With HSE06, we obtain for a randomly substituted solid solution of Ca2Ru0.5Sb1.5O7 in Fd-3m a calculated Eg of 0.82 eV.
Calculations on a randomly substituted solid solution of Ni0.875Cu0.125WO4 in P2/c with HSE06 yield a calculated Eg of 3.23 eV.
Calculations on a randomly substituted solid solution of Pt0.619Ti0.381Se2 in P-3m1 with HSE06 yield a calculated Eg of 0.94 eV.
Calculations on rhombohedral GeAs2Te4 in R-3m with r²SCAN+rVV10 yield a calculated Eg of 0.25 eV.